First-principles data

Task: estimate the PBEsol, Reuss's bound at 300 K result for BaPbSn (P3m1).
Answer: Reuss-averaged bulk modulus at 300 K (PBEsol) 32 GPa

Q: What does PBEsol, Reuss's bound at 300 K give for Th₂Mo₂C₃ (#12)?
A: The Reuss-averaged bulk modulus at 300 K (PBEsol) is 168 GPa.

Q: What does PBEsol, Reuss's bound at 300 K give for Hf₂Ti₄CN (#71)?
A: The Reuss-averaged bulk modulus at 300 K (PBEsol) is 142 GPa.

Q: What does PBEsol, Reuss's bound at 300 K give for YAu₂Si₂ (#139)?
A: The Reuss-averaged bulk modulus at 300 K (PBEsol) is 121 GPa.

Q: What does PBEsol, Reuss's bound at 300 K give for La₄Si₃ (#220)?
A: The Reuss-averaged bulk modulus at 300 K (PBEsol) is 52.7 GPa.

Q: What does PBEsol, Reuss's bound at 300 K give for HfAl4C4 (P-3m1)?
A: The Reuss-averaged bulk modulus at 300 K (PBEsol) is 177.3 GPa.

Task: estimate the PBEsol, Reuss's bound at 300 K result for thiospinel CuZr₂S₄.
Answer: Reuss-averaged bulk modulus at 300 K (PBEsol) 97.3 GPa

Task: estimate the PBEsol, Reuss's bound at 300 K result for Ca₂LaAlO₅ (#99).
Answer: Reuss-averaged bulk modulus at 300 K (PBEsol) 138 GPa

Q: What does PBEsol, Reuss's bound at 300 K give for Zr₅Sn₃N (#193)?
A: The Reuss-averaged bulk modulus at 300 K (PBEsol) is 124.4 GPa.

Q: What does PBEsol, Reuss's bound at 300 K give for ScCuSn (P63mc)?
A: The Reuss-averaged bulk modulus at 300 K (PBEsol) is 89.6 GPa.

Q: What does PBEsol, Reuss's bound at 300 K give for BaZnGe (#194)?
A: The Reuss-averaged bulk modulus at 300 K (PBEsol) is 43 GPa.

Q: What does PBEsol, Reuss's bound at 300 K give for NdRe₂Si₂ (#74)?
A: The Reuss-averaged bulk modulus at 300 K (PBEsol) is 148 GPa.